Calculated properties

- 1L-arsenene/1L-hafnium nitride iodide: r2SCAN+rVV10 with HSE06 band edges (remark: this method failed a lab check: barrier for holes) valence band discontinuity ΔE$_v$ (positive if higher in HfNI) 0.388 eV
- 1L-bismuth telluride/1L-HfSSe: r2SCAN+rVV10 with HSE06 band edges (remark: this method failed a lab check: barrier for holes) valence band discontinuity ΔE$_v$ (positive if higher in HfSSe) -0.512 eV
- 1L-tungsten disulfide/1L-bismuth telluride: r2SCAN+rVV10 with HSE06 band edges (remark: this method failed a lab check: barrier for holes) valence band discontinuity ΔE$_v$ (positive if higher in Bi$_2$Te$_3$) 0.207 eV
- 1L-tin diselenide/1L-zirconium nitride chloride: r2SCAN+rVV10 with HSE06 band edges (remark: this method failed a lab check: barrier for holes) valence band discontinuity ΔE$_v$ (positive if higher in ZrNCl) -0.901 eV